LDA on r2SCAN+rVV10 geometries predicts that a free-standing (0001) film of 6 cation layers cut from wurtzite (P63mc) ZnO (2×2 cell, with 1 × (Cl⁻ added on the positive face and H⁺ added on the negative face) per 36 Å² cell) (remark: not checked against measurements; unsure, as the film's gap is nearly or fully closed in r2SCAN+rVV10; includes the effect of the field from its faces' net charge; the bare film is only metastable) has a reaction energy relative to the bare film per pair of charges added to the surfaces, with uptake of HCl (negative if favorable) of -4.168 eV.